Computed values

formula, symmetry, functional, remark, highest Γ-point phonon frequency [cm-1]
rhombohedral NaRhCl6, R-3, SevenNet-0 (machine-learned potential), doubtful: it relaxed to a cell whose proportions differ from the given one's by over 8%; without LO-TO splitting, 324